Simulation summary

Formula & Symmetry & Functional & Remark & Energy of mixing from CsSnI3 and CsSnBr3 in the Pm-3m structure [meV/atom] \\
\hline
CsSnI2Br perovskite & P4/mmm & revPBE & doubtful: it includes the strain energy of another functional's geometry & 2.992 \\